With r2SCAN meta-GGA, we obtain for Rh5Ti2Hf (space group Pbam) an interband ε2 (3 eV) of 25 and an interband ε2 (5 eV) of 12.

Calculations on Al8Au3Y3 (space group C2/m) with r2SCAN meta-GGA yield an interband ε2 (0.5 eV) of 65, an interband ε2 (0.75 eV) of 53, an interband ε2 (1 eV) of 38, an interband ε2 (1.25 eV) of 33, an interband ε2 (1.5 eV) of 28 and an interband ε2 (2 eV) of 24.